Simulation summary

Crystal	Space group	System	Method	Remark	Result
ZrTiCu2	Amm2	+1.6% biaxial strain in the (100) plane	DFT-PBEsol	-	density of states within about 0.2 eV of the Fermi level 1.157 states/eV per atom; mean Fermi velocity 2.004 10⁵ m/s; energy relative to the unstrained cell 3.521 meV/atom; mean in-plane stress, positive in tension 2.553 GPa
HfGeSi	Fdd2	-	AM05	-	density of states within about 0.2 eV of the Fermi level 0.305 states/eV per atom
Ta2MoCN2	Amm2	+2.4% shear strain between [001] and [100]	DFT-PBEsol	-	density of states within about 0.2 eV of the Fermi level 0.181 states/eV per atom; energy relative to the unstrained cell 3.737 meV/atom; shear stress 4.403 GPa
orthorhombic TaV2NbSi4	Pmmm	at 12 GPa	DFT-PBEsol	-	density of states within about 0.2 eV of the Fermi level 0.613 states/eV per atom
trigonal SnGeSe4	P-3m1	+2% biaxial strain in the (0001) plane, other dimensions held	PBE+D3(BJ)	-	density of states within about 0.2 eV of the Fermi level 0.182 states/eV per atom; energy relative to the unstrained cell 7.787 meV/atom; mean in-plane stress, positive in tension 2.556 GPa
orthorhombic AgCuAl	Imm2	on the lattice of NiCuAl	WC	-	density of states within about 0.2 eV of the Fermi level 0.206 states/eV per atom; mean Fermi velocity 11.82 10⁵ m/s
tetragonal BaSrIrO4	I4mm	-4.5% uniaxial strain along [100]	DFT (LDA)	-	density of states within about 0.2 eV of the Fermi level 0.321 states/eV per atom
EuTe	Fm-3m	-	DFT (LDA)	doubtful	density of states within about 0.2 eV of the Fermi level 0.704 states/eV per atom; spin polarisation near the Fermi level 81.33 %
trigonal AuAg3In4	P3m1	-	DFT (LDA)	-	density of states within about 0.2 eV of the Fermi level 0.319 states/eV per atom
rhombohedral Ta3Nb2C5	R-3m	-	DFT-PBEsol	-	density of states within about 0.2 eV of the Fermi level 0.328 states/eV per atom
orthorhombic Li2Hg2Sn2Sb3As	Fmm2	-	DFT-PBEsol	-	density of states within about 0.2 eV of the Fermi level 0.216 states/eV per atom
cubic PtAg	Pm-3m	-	DFT-PBEsol	doubtful	density of states within about 0.2 eV of the Fermi level 0.884 states/eV per atom
B2 TiNi	-	at 7.5 GPa	DFT-PBEsol	-	density of states within about 0.2 eV of the Fermi level 1.319 states/eV per atom; mean Fermi velocity 3.587 10⁵ m/s; enthalpy relative to the P-6m2 structure -261.3 meV/atom
orthorhombic Ti2SiGe	Pmmm	-1.5% biaxial strain in the (001) plane	TPSS	-	density of states within about 0.2 eV of the Fermi level 0.576 states/eV per atom
CsAgF3 perovskite	-	-	DFT-PBEsol	-	density of states within about 0.2 eV of the Fermi level 0.219 states/eV per atom
trigonal HfNbPtSe6	P3m1	-	DFT-r2SCAN	-	density of states within about 0.2 eV of the Fermi level 0.299 states/eV per atom
tetragonal NiCu2Zn	P4/mmm	-	DFT-r2SCAN	-	density of states within about 0.2 eV of the Fermi level 0.271 states/eV per atom; mean Fermi velocity 6.564 10⁵ m/s
WMoO6	P4/mmm	-	DFT-PBEsol	doubtful	density of states within about 0.2 eV of the Fermi level 0.099 states/eV per atom
Mn4AuZn3	P4/mmm	-0.5% uniaxial strain along [100]	DFT-PBE	-	density of states within about 0.2 eV of the Fermi level 0.610 states/eV per atom; spin polarisation near the Fermi level -33.92 %; largest spin moment on one atom 3.631 μB; energy relative to the unstrained cell 0.045 meV/atom; uniaxial stress, positive in tension -0.115 GPa
PbSiCSn	Pmm2	+1% uniaxial strain along [010]	rev-vdW-DF2	-	density of states within about 0.2 eV of the Fermi level 0.278 states/eV per atom; mean Fermi velocity 8.671 10⁵ m/s; uniaxial stress, positive in tension 0.820 GPa
RuNiSi4	R-3m	at 3 GPa	PW91	-	density of states within about 0.2 eV of the Fermi level 0.344 states/eV per atom
cubic double perovskite Sr2CrReO6	-	-1.2% biaxial strain in the (111) plane	DFT-PBEsol	doubtful	density of states within about 0.2 eV of the Fermi level 0.229 states/eV per atom; spin polarisation near the Fermi level -98.03 %; largest spin moment on one atom 2.168 μB; energy relative to the unstrained cell 3.668 meV/atom; mean in-plane stress, positive in tension -3.980 GPa
trigonal CrMoN2	P-3m1	+2.25% uniaxial strain along [1-100]	BLYP	-	density of states within about 0.2 eV of the Fermi level 0.756 states/eV per atom; mean Fermi velocity 3.881 10⁵ m/s; energy relative to the unstrained cell 6.663 meV/atom; uniaxial stress, positive in tension 9.033 GPa
trigonal HfVPtTe6	P3m1	-	PBE+D3(BJ)	-	density of states within about 0.2 eV of the Fermi level 0.507 states/eV per atom; spin polarisation near the Fermi level 51.54 %; largest spin moment on one atom 1.654 μB
CuZnO2	P3m1	-	DFT-PBE	-	density of states within about 0.2 eV of the Fermi level 0.625 states/eV per atom; mean Fermi velocity 2.258 10⁵ m/s
Mn2FeNi3	Pmmm	-	LAK	-	density of states within about 0.2 eV of the Fermi level 0.466 states/eV per atom; spin polarisation near the Fermi level -50.06 %; largest spin moment on one atom 3.671 μB
trigonal SnSi3	P3m1	on the lattice of GeSi3	PW91	-	density of states within about 0.2 eV of the Fermi level 0.095 states/eV per atom
cubic RbBi2	Fd-3m	on the lattice of KBi2	revPBE	doubtful	density of states within about 0.2 eV of the Fermi level 0.649 states/eV per atom
hexagonal CdHgSbF	P-6m2	-	revTPSS	-	density of states within about 0.2 eV of the Fermi level 0.176 states/eV per atom; mean Fermi velocity 6.119 10⁵ m/s
cubic Ru3HgC	Pm-3m	-3% uniaxial strain along [110], other dimensions held	DFT-PBEsol	-	density of states within about 0.2 eV of the Fermi level 1.283 states/eV per atom; energy relative to the unstrained cell 17.58 meV/atom; uniaxial stress, positive in tension -14.90 GPa
cubic LaPd3B	Pm-3m	at 4 GPa	DFT-r2SCAN	-	density of states within about 0.2 eV of the Fermi level 0.814 states/eV per atom
PdSb4	Ccce	-	DFT-PBE	-	density of states within about 0.2 eV of the Fermi level 0.621 states/eV per atom